Computed values

Crystal  Case  Theory  Remark  Result
amorphous HfO<sub>2</sub> surface with an OH density of 6.7 nm⁻²  reaction O-H* + Hf(NEtMe)4 → O-Hf(NEtMe)3* + HNEtMe (Hf(NEtMe)4 = tetrakis(ethylmethylamido)hafnium), cell footprint 1.19 nm²  optB88-vdW//r2SCAN+rVV10  not checked against measurements; crowded by its periodic images; one patch of a glass that a learned potential made  reaction energy (from the separated reactants to the separated products) -2.33 eV
amorphous SiO<sub>2</sub> surface with an OH density of 4.1 nm⁻²  reaction O-H* + Ru(tmm)(CO)3 → O-Ru(CO)3(tmm·H)* (Ru(tmm)(CO)3 = tricarbonyl(trimethylenemethane)ruthenium) at a full inhibitor layer of phenol (bound by phenol + OH* → C6H5O* + H2O; 4.1 per nm²), less one molecule per cell,, cell footprint 1.45 nm²  ωB97M-V//r2SCAN+rVV10  not checked against measurements; one patch of a glass that a learned potential made; the slab has a lower form  reaction energy (from the separated reactants to the adsorbed products) 0.92 eV
clean ruthenium (0001) surface  reaction [C5H14NSi]* + Hf(MeCp)2Me2 → Me* + [C5H14NSi]Hf(MeCp)2Me* (Hf(MeCp)2Me2 = dimethylbis(methylcyclopentadienyl)hafnium) at a full inhibitor layer of (dimethylamino)trimethylsilane (bound by SiMe3(NMe2) → SiC5H14N* + ½ H2; 1.9 per nm²), cell footprint 1.57 nm²  rev-vdW-DF2//r2SCAN+rVV10  not checked against measurements  reaction energy (from the separated reactants to the adsorbed products) 0.15 eV
clean copper (111) surface  reaction Ta(NtBu)(NMe2)3 → C10H26N4Ta* + H* (by C-H scission; Ta(NtBu)(NMe2)3 = (tert-butylimido)tris(dimethylamido)tantalum) at a full inhibitor layer of aniline (bound by aniline → C6H6N* + ½ H2; 5.4 per nm²), less one molecule per cell,, cell footprint 1.48 nm²  optB88-vdW//r2SCAN+rVV10  not checked against measurements; a product has no bond to the surface, and might desorb  reaction energy (from the separated reactants to the adsorbed products) 0.03 eV
bare W(110)  reaction C8H17S* → C8H17* + S* at a full inhibitor layer of 1-octanethiol (bound by OctSH → C8H17S* + ½ H2; 6.1 per nm²), 1.48 nm² cell  optB88-vdW//r2SCAN+rVV10  r2SCAN+rVV10 missed its lab check on layers' densities and losses; the products may lie far above their lowest places  reaction energy (to the adsorbed products) 0.24 eV
bare TiN(100)  reaction C5H9O2* → C4H9* + CO2 at a full inhibitor layer of pivalic acid (bound by tBuCOOH → C5H9O2* + ½ H2; 3.9 per nm²), 1.78 nm² cell  optB88-vdW//r2SCAN+rVV10  r2SCAN+rVV10 missed its lab check on layers' densities and losses; the path was followed in a higher electronic state  reaction energy (to the adsorbed products) 2.43 eV; desorption energy of the gaseous product 0.24 eV